Formula & Space group & Method & Result \\
\hline
(102) Hf2 Mg1 N3 surface & Pnma, orthorhombic & r2SCAN & surface energy γ 1.66 J/m² \\
Ac1 B3 O6 & C2/c, monoclinic & r2SCAN & calculated density 5.28 g/cm3; formation energy with respect to competing phases 12 meV/atom; cohesive energy per atom 6.90 eV atom⁻¹ \\